Calculated properties

compound	system	functional	remark	result
c-Si	complex formed by a substitutional Sn dopant and a substitutional Zn dopant, charge -1, spin 1/2, about C3v symmetry, nucleus: Si with 3 Si at 2.34 to 2.35 Å and 1 Sn at 2.53 Å, 2.53 Å from the atom with the most spin, mean of 3 alike	DD-PBE0 on HSE06 geometries	-	net spin on the atom (in its Voronoi cell) 0.035 electrons
a-In-Zn-O (In:Zn = 1:1) containing an F_i defect	fluoride site in the -1 state, cation–F distances 2.10 Å (In), 2.44 Å (Zn), 2.45 Å (In), EF at the CB edge, vs. ½F₂	HSE06	a learned potential made the glass; not checked against measurements; one site in one model	formation energy (charge -1) -3.07 eV